Calculated properties

CdSb$_{2}$I$_{2}$ in R$\bar{3}$m, temperature: 900, bands: hse06, carriers: electrons, doping: 19; r2SCAN's bands fitted to HSE06's (with spin-orbit coupling); E$_{g}$ used (HSE06+SOC): 1.07 eV
AcP in Fm$\bar{3}$m, temperature: 600, bands: hse06, carriers: electrons, doping: 19; r2SCAN's bands fitted to HSE06's (with spin-orbit coupling); E$_{g}$ used (HSE06+SOC): 0.45 eV